First-principles data

We ran r2SCAN shifted to the HSE06 gap on CuK2CsO2 (space group I4/mmm) and found that its onset of direct absorption at 1 per μm is 3.25 eV, its computed onset above band gap is 0.32 eV, its onset of direct absorption at 10 per μm is 4.35 eV, its direct absorption at 589 nm is 0.00 per μm and its efficiency of an ideal solar cell 0.5 μm thick by direct absorption is 2.4 %. We ran r2SCAN shifted to the HSE06 gap on CsTlBe2F8 (space group C2/m) and found that its onset of direct absorption at 1 per μm is 5.48 eV, its computed onset above band gap is 0.12 eV, its onset of direct absorption at 10 per μm is 6.10 eV, its direct absorption at 589 nm is 0.00 per μm and its efficiency of an ideal solar cell 0.5 μm thick by direct absorption is 0.0 %.